Computed values

1. Pm-3n V3Sn(100) on Pca21 ZrO2(100): r²SCAN+rVV10 with HSE06 band edges (remark: this method failed a lab check: a barrier's change between two metals on one substrate) electron barrier 1.28 eV, hole barrier 4.22 eV